Simulation summary

At the PBEsol level, a (001)-oriented film of LaCuIn2 (thickness t ≈ 11 Å (ordered-cell indices), Cd substitution at the outermost In sites) shows a work function of 3.89 eV. At the LDA level, the (100) tetragonal LaSnSe surface (I4/mmm, no. 139) (d_slab = 6.3 Å) shows a work function of 4.12 eV. According to HSE06, the (100) monoclinic PtPd6Au2 surface (C2/m, no. 12) (d_slab = 16.7 Å) has a work function of 5.15 eV. According to HSE06, the (110) surface of Ru2GeSn (P4/mmm) (8.7 Å film) has a work function of 4.70 eV. At the PBEsol level, a (001) film of MnGaSn (about 12 Å thick, with Zn for the outermost Sn) shows a work function of 3.60 eV. According to r2SCAN, a sheet of MoVS4 (Cm) (1 layer) has a work function of 6.12 eV. At the HSE06 level, the (010) orthorhombic Pd3CuGa2 surface (Ibam, no. 72) (d_slab = 6.6 Å) shows a work function of 4.74 eV. According to r2SCAN+SOC, the (110) tetragonal ScHf4Zn5 surface (P4/mmm, no. 123) (d_slab = 4.6 Å) has a work function of 4.08 eV. At the mTASK level, the (001) surface of Sc3Se2S2 (C2/m) (12.8 Å film) shows a work function of 3.57 eV. At the HISS level, a 2D slab of monoclinic TaMo2S6 (Cm, no. 8) (N = 2 layers) shows a work function of 6.28 eV. According to HSE06, the (10-10) surface of Ru5Ir (P-62m) (4.0 Å film) has a work function of 4.30 eV. At the HSE06 level, the (110) orthorhombic Rh2ZnB surface (Cmcm, no. 63) (d_slab = 11.2 Å) shows a work function of 4.06 eV. According to PBEsol, the (10-10) surface of ScIrSn (P-62m) (13.0 Å film) has a work function of 4.11 eV. At the HSE06 level, the (001) monoclinic In3Se2S2 surface (C2/m, no. 12) (d_slab = 19.9 Å) shows a work function of 4.60 eV. According to rMS-RPBEl, a (001)-oriented film of InSe (approx. thickness 9 Å, Pb instead of the outermost In) has a work function of 3.12 eV. At the PBEsol level, the (10-10) rhombohedral K5CuSb2 surface (R-3m, no. 166) (d_slab = 5.1 Å) shows a work function of 1.93 eV.